{"compound": "CsRbPdGe2", "space_group": "P-1", "method": "DFT (PBEsol)", "G-modulus [GPa]": 9, "E-modulus [GPa]": 24}
{"compound": "Ta2NiAl3", "space_group": "R-3m", "method": "r2SCAN meta-GGA", "V/N [Å^3/atom]": 14.6}
{"compound": "RhIr3Si2", "space_group": "P-4m2", "system": "(110) slab", "method": "r2SCAN meta-GGA", "work function φ [eV]": 4.92}
{"compound": "Ho2Pt", "space_group": "Pnma", "system": "(112) surface", "method": "DFT (PBEsol)", "work function φ [eV]": 3.47}
{"compound": "Ir6ZnGa4Al", "space_group": "P4mm", "method": "r2SCAN meta-GGA", "G-modulus [GPa]": 100, "E-modulus [GPa]": 265}
{"compound": "CaMgS2", "space_group": "Pmmn", "method": "r2SCAN meta-GGA", "static k value": 19.5}
{"compound": "CsTi2O4F", "space_group": "Pna21", "method": "derived from HSE06, and from the study of self-trapping (r2SCAN, with the carrier's self-interaction removed), with any spin-orbit correction", "calculated electron polaron level relative to the valence band maximum, with any spin-orbit correction to Eg [eV]": 2.77}
{"compound": "SiB4O8", "space_group": "I-4", "system": "(100) slab", "method": "r2SCAN meta-GGA", "surface energy [J/m2]": 0.36}